Simulation summary

MACE-MPA-0 (machine-learned potential) gives the (110) surface of FeW3 (space group Fm-3m) (4.4 Å film) a specific surface energy of 2.73 J/m^2.

PBEsol gives a (010) slab of sinoite (disilicon dinitride oxide) (5.5 Å film) an electron affinity of 3.80 eV.